We ran r²SCAN on Bi6GaO12 (R-3) and found that its average volume of bismuth atoms by Bader partitioning is 16.9 Å³, its average volume of gallium atoms by Bader partitioning is 7.4 Å³ and its average volume of oxygen atoms by Bader partitioning is 13.8 Å³.
When FePSe (Pmn2_1) is calculated with r²SCAN, the average volume of iron atoms by Bader partitioning is 10.1 Å³, the average volume of phosphorus atoms by Bader partitioning is 16.1 Å³ and the average volume of selenium atoms by Bader partitioning is 18.6 Å³.
We ran r2SCAN+U on Ba2CoUO6 (Fm-3m) and found that its average volume of barium atoms by Bader partitioning is 22.6 Å³, its average volume of cobalt atoms by Bader partitioning is 9.1 Å³, its average volume of uranium atoms by Bader partitioning is 13.6 Å³ and its average volume of oxygen atoms by Bader partitioning is 13.3 Å³.
We ran r²SCAN on YbMgPd (Pnma) and found that its average volume of ytterbium atoms by Bader partitioning is 18.3 Å³, its average volume of magnesium atoms by Bader partitioning is 8.0 Å³ and its average volume of palladium atoms by Bader partitioning is 38.2 Å³.
When RbAsF4 (P2_1) is calculated with r²SCAN, the average volume of rubidium atoms by Bader partitioning is 26.3 Å³, the average volume of arsenic atoms by Bader partitioning is 15.5 Å³ and the average volume of fluorine atoms by Bader partitioning is 16.3 Å³.
We ran r²SCAN on BaMgAg2In (I-4m2) and found that its average volume of barium atoms by Bader partitioning is 28.8 Å³, its average volume of magnesium atoms by Bader partitioning is 9.8 Å³, its average volume of silver atoms by Bader partitioning is 32.0 Å³ and its average volume of indium atoms by Bader partitioning is 30.4 Å³.
When YCuOS (P4/nmm) is calculated with r²SCAN, the average volume of yttrium atoms by Bader partitioning is 13.2 Å³, the average volume of copper atoms by Bader partitioning is 12.4 Å³, the average volume of oxygen atoms by Bader partitioning is 12.3 Å³ and the average volume of sulfur atoms by Bader partitioning is 22.7 Å³.
When MnNi2Zn (Fm-3m) is calculated with r²SCAN, the average volume of manganese atoms by Bader partitioning is 10.8 Å³, the average volume of nickel atoms by Bader partitioning is 12.7 Å³ and the average volume of zinc atoms by Bader partitioning is 11.4 Å³.
We ran r2SCAN+rVV10 on CsGdZnTeSe2 (Cmcm) and found that its average volume of cesium atoms by Bader partitioning is 39.7 Å³, its average volume of gadolinium atoms by Bader partitioning is 17.7 Å³, its average volume of zinc atoms by Bader partitioning is 15.1 Å³, its average volume of tellurium atoms by Bader partitioning is 43.7 Å³ and its average volume of selenium atoms by Bader partitioning is 39.8 Å³.
When Na3La2CeS6 (C2/m) is calculated with r2SCAN+rVV10, the average volume of sodium atoms by Bader partitioning is 9.6 Å³, the average volume of lanthanum atoms by Bader partitioning is 21.0 Å³, the average volume of cerium atoms by Bader partitioning is 20.3 Å³ and the average volume of sulfur atoms by Bader partitioning is 34.6 Å³.
When RbAgYCl5 (C2/c) is calculated with r2SCAN+rVV10, the average volume of rubidium atoms by Bader partitioning is 28.6 Å³, the average volume of silver atoms by Bader partitioning is 24.4 Å³, the average volume of yttrium atoms by Bader partitioning is 13.9 Å³ and the average volume of chlorine atoms by Bader partitioning is 33.8 Å³.
We ran r²SCAN on BaGeF6 (R-3) and found that its average volume of barium atoms by Bader partitioning is 22.9 Å³, its average volume of germanium atoms by Bader partitioning is 5.4 Å³ and its average volume of fluorine atoms by Bader partitioning is 13.5 Å³.
When PuH2I3 (P-1) is calculated with r2SCAN+rVV10, the average volume of plutonium atoms by Bader partitioning is 23.0 Å³, the average volume of hydrogen atoms by Bader partitioning is 10.4 Å³ and the average volume of iodine atoms by Bader partitioning is 52.9 Å³.
When Ba3Au2Al7 (R-3m) is calculated with r²SCAN, the average volume of barium atoms by Bader partitioning is 26.1 Å³, the average volume of gold atoms by Bader partitioning is 30.5 Å³ and the average volume of aluminum atoms by Bader partitioning is 20.5 Å³.
We ran r2SCAN+rVV10 on Rb3Pb2USe6 (C2/m) and found that its average volume of rubidium atoms by Bader partitioning is 28.9 Å³, its average volume of lead atoms by Bader partitioning is 26.5 Å³, its average volume of uranium atoms by Bader partitioning is 20.1 Å³ and its average volume of selenium atoms by Bader partitioning is 37.6 Å³.
We ran r²SCAN on Au2GaSn (Pmmn) and found that its average volume of gold atoms by Bader partitioning is 23.2 Å³, its average volume of gallium atoms by Bader partitioning is 15.1 Å³ and its average volume of tin atoms by Bader partitioning is 21.6 Å³.
When CaLaPd4Al2 (P-6m2) is calculated with r²SCAN, the average volume of calcium atoms by Bader partitioning is 13.8 Å³, the average volume of lanthanum atoms by Bader partitioning is 22.3 Å³, the average volume of palladium atoms by Bader partitioning is 25.8 Å³ and the average volume of aluminum atoms by Bader partitioning is 11.1 Å³.
When Ti2Ni2Ga (Immm) is calculated with r²SCAN, the average volume of titanium atoms by Bader partitioning is 10.8 Å³, the average volume of nickel atoms by Bader partitioning is 15.8 Å³ and the average volume of gallium atoms by Bader partitioning is 15.8 Å³.
We ran r2SCAN+U on SrZnCoF6 (P-31c) and found that its average volume of strontium atoms by Bader partitioning is 17.6 Å³, its average volume of zinc atoms by Bader partitioning is 8.5 Å³, its average volume of cobalt atoms by Bader partitioning is 9.2 Å³ and its average volume of fluorine atoms by Bader partitioning is 15.4 Å³.
We ran r²SCAN on Y6AuS5 (C2/m) and found that its average volume of yttrium atoms by Bader partitioning is 15.3 Å³, its average volume of gold atoms by Bader partitioning is 34.8 Å³ and its average volume of sulfur atoms by Bader partitioning is 27.5 Å³.
We ran r2SCAN+rVV10 on C10H20I2Si2 (P-1) and found that its average volume of silicon atoms by Bader partitioning is 4.5 Å³, its average volume of carbon atoms by Bader partitioning is 13.9 Å³, its average volume of hydrogen atoms by Bader partitioning is 7.2 Å³ and its average volume of iodine atoms by Bader partitioning is 44.9 Å³.
When Bi3S4Cl (C2/m) is calculated with r2SCAN+rVV10, the average volume of bismuth atoms by Bader partitioning is 21.7 Å³, the average volume of sulfur atoms by Bader partitioning is 25.6 Å³ and the average volume of chlorine atoms by Bader partitioning is 28.7 Å³.
We ran r2SCAN+rVV10 on Na3Bi3US8 (R-3m) and found that its average volume of sodium atoms by Bader partitioning is 9.4 Å³, its average volume of bismuth atoms by Bader partitioning is 21.8 Å³, its average volume of uranium atoms by Bader partitioning is 19.5 Å³ and its average volume of sulfur atoms by Bader partitioning is 32.5 Å³.
When C4H4AgF4N2NbO (Cmce) is calculated with r2SCAN+rVV10, the average volume of fluorine atoms by Bader partitioning is 15.9 Å³.